Computed values

Compound	System	Theory	Remark	Result
a-InGaZnO (In:Ga:Zn = 4:1:1)	O atom (bonded to 1 In, 1 Ga and 1 Zn; 3.94 Å from the defect) at an O vacancy holding one H (charge -1; as H on metal; the missing O was bonded to 3 In and 1 Ga; nearest metals In at 2.2 Å, In at 2.2 Å, Ga at 2.6 Å, In at 2.9 Å and In at 3.0 Å)	r²SCAN	not checked against measurements; a learned potential made the glass; metals trap two of the electrons, and in HSE06 such forms are almost never as stable as charge +1; includes a lasting rearrangement of the glass; without the cell's charged background, about 0.2 eV higher per unit of positive charge; with the core hole its sign may differ	initial-state O 1s binding-energy shift (relative to its element's mean in the defect-free film) 0.50 eV; initial-state O 1s binding-energy shift (relative to the same atom without the defect) 0.05 eV
amorphous indium-gallium oxide (2:1 In:Ga)	O atom (bonded to 4 In; 3.99 Å from the defect) at interstitial H (charge -1; as a hydroxyl; nearest metals In at 2.5 Å, Ga at 2.5 Å, In at 2.6 Å, In at 2.6 Å and In at 2.9 Å)	r²SCAN	not checked against measurements; a learned potential made the glass; it may ionize in a larger cell; metals trap two of the electrons, and in HSE06 such forms are almost never as stable as charge +1; includes a lasting rearrangement of the glass; without the cell's charged background, about 0.2 eV higher per unit of positive charge; with the core hole its sign may differ	initial-state O 1s binding-energy shift (relative to its element's mean in the defect-free film) 0.09 eV; initial-state O 1s binding-energy shift (relative to the same atom without the defect) 0.06 eV
melt-quenched amorphous InGaZnO4 (quench rate 270 K/ps)	O atom (bonded to 2 Ga; 2.90 Å from the defect) at an O vacancy holding one H (charge +1; as H on metal; the missing O was bonded to 2 In and 1 Zn; nearest metals Zn at 1.9 Å, In at 2.1 Å, In at 2.3 Å, Ga at 3.2 Å and Ga at 3.3 Å)	r²SCAN	not checked against measurements; a learned potential made the glass; without the cell's charged background, about 0.2 eV higher per unit of positive charge; with the core hole its sign may differ	initial-state O 1s binding-energy shift (relative to its element's mean in the defect-free film) -0.18 eV; initial-state O 1s binding-energy shift (relative to the same atom without the defect) 0.10 eV
a-InGaZnO (In:Ga:Zn = 1:1:2)	O atom (neighbours Ga at 1.86 Å (which has 4 O), Zn at 1.93 Å (4 O), Zn at 1.98 Å (4 O), Zn at 2.27 Å (4 O); 2.73 Å from the defect) at an O vacancy (charge 0; the missing O was bonded to 1 Ga and 2 Zn; nearest metals Ga at 1.5 Å, Zn at 1.6 Å, Zn at 1.7 Å, Zn at 3.2 Å and Ga at 3.3 Å)	r²SCAN	not checked against measurements; a learned potential made the glass; with the core hole its sign may differ	initial-state O 1s binding-energy shift (relative to its element's mean in the defect-free film) 0.21 eV; initial-state O 1s binding-energy shift (relative to the same atom without the defect) 0.36 eV
amorphous indium-gallium oxide (1:1 In:Ga)	O atom (bonded to 1 In and 2 Ga; 3.03 Å from the defect) at an O vacancy holding one H (charge +1; as H on metal; the missing O was bonded to 3 In and 1 Ga; nearest metals Ga at 1.8 Å, In at 2.3 Å, In at 2.4 Å, Ga at 3.2 Å and In at 3.3 Å)	r²SCAN	not checked against measurements; a learned potential made the glass; without the cell's charged background, about 0.2 eV higher per unit of positive charge; with the core hole its sign may differ	initial-state O 1s binding-energy shift (relative to its element's mean in the defect-free film) 0.05 eV; initial-state O 1s binding-energy shift (relative to the same atom without the defect) -0.20 eV
a-InGaZnO (In:Ga:Zn = 2:2:1)	O atom (bonded to 1 In and 2 Ga; 3.76 Å from the defect) at interstitial H (charge +1; as a hydroxyl; nearest metals Ga at 2.4 Å, In at 2.5 Å, Zn at 2.8 Å, Ga at 2.9 Å and In at 3.4 Å)	r²SCAN	not checked against measurements; a learned potential made the glass; without the cell's charged background, about 0.2 eV higher per unit of positive charge; with the core hole its sign may differ	initial-state O 1s binding-energy shift (relative to its element's mean in the defect-free film) 0.67 eV; initial-state O 1s binding-energy shift (relative to the same atom without the defect) 0.33 eV
a-InGaZnO (In:Ga:Zn = 2:1:2)	O atom (bonded to 2 In and 2 Zn; 3.41 Å from the defect) at interstitial H (charge -1; as H on metal; nearest metals Zn at 1.5 Å, Zn at 1.9 Å, Zn at 2.3 Å, In at 2.7 Å and Zn at 3.3 Å)	r²SCAN	not checked against measurements; a learned potential made the glass; usually not the lowest form at this charge; includes a lasting rearrangement of the glass; without the cell's charged background, about 0.2 eV higher per unit of positive charge; with the core hole its sign may differ	initial-state O 1s binding-energy shift (relative to its element's mean in the defect-free film) 0.17 eV; initial-state O 1s binding-energy shift (relative to the same atom without the defect) -0.02 eV
amorphous Ga-Zn oxide (Ga:Zn = 1:5)	O atom (bonded to 2 Ga and 1 Zn; 3.62 Å from the defect) at an O vacancy (charge +2; the missing O was bonded to 1 Ga and 3 Zn; nearest metals Zn at 2.1 Å, Zn at 2.2 Å, Zn at 2.3 Å, Ga at 2.4 Å and Zn at 3.5 Å)	r²SCAN	not checked against measurements; a learned potential made the glass; includes a lasting rearrangement of the glass; without the cell's charged background, about 0.2 eV higher per unit of positive charge; with the core hole its sign may differ	initial-state O 1s binding-energy shift (relative to its element's mean in the defect-free film) 0.52 eV; initial-state O 1s binding-energy shift (relative to the same atom without the defect) 0.52 eV
amorphous indium-zinc oxide (2:1 In:Zn)	O atom (bonded to 4 In; 3.80 Å from the defect) at interstitial H (charge -1; as a hydroxyl; nearest metals In at 2.5 Å, In at 2.8 Å, In at 2.8 Å, In at 3.1 Å and In at 3.4 Å)	r²SCAN	not checked against measurements; a learned potential made the glass; metals trap two of the electrons, and in HSE06 such forms are almost never as stable as charge +1; includes a lasting rearrangement of the glass; without the cell's charged background, about 0.2 eV higher per unit of positive charge; with the core hole its sign may differ	initial-state O 1s binding-energy shift (relative to its element's mean in the defect-free film) 0.03 eV; initial-state O 1s binding-energy shift (relative to the same atom without the defect) -0.03 eV
a-InGaZnO (In:Ga:Zn = 1:3:2)	O atom (bonded to 1 In and 3 Ga; 2.74 Å from the defect) at interstitial H (charge -1; as H on metal; nearest metals Ga at 1.6 Å, Zn at 1.8 Å, Ga at 3.0 Å, Ga at 3.3 Å and Zn at 3.4 Å)	r²SCAN	not checked against measurements; a learned potential made the glass; usually not the lowest form at this charge; without the cell's charged background, about 0.2 eV higher per unit of positive charge; with the core hole its sign may differ	initial-state O 1s binding-energy shift (relative to its element's mean in the defect-free film) -0.04 eV; initial-state O 1s binding-energy shift (relative to the same atom without the defect) -0.30 eV
a-InGaZnO (In:Ga:Zn = 2:1:1)	O atom (bonded to 3 In and 1 Zn; 2.65 Å from the defect) at interstitial H (charge +1; as a hydroxyl; nearest metals Zn at 2.3 Å, In at 2.6 Å, In at 2.7 Å, In at 2.9 Å and In at 2.9 Å)	r²SCAN	not checked against measurements; a learned potential made the glass; without the cell's charged background, about 0.2 eV higher per unit of positive charge; with the core hole its sign may differ	initial-state O 1s binding-energy shift (relative to its element's mean in the defect-free film) 0.28 eV; initial-state O 1s binding-energy shift (relative to the same atom without the defect) 0.06 eV
non-crystalline SiO2 layer over a non-crystalline InGaZnO4 underlayer	model's only O atom bonded to four Zn in the amorphous InGaZnO4 in a stack	PBEsol on HSE06 geometries	atoms' shifts narrowly missed their lab check; one small model of the interface	initial-state O 1s binding-energy shift (relative to the mean line inside the amorphous InGaZnO4) 0.14 eV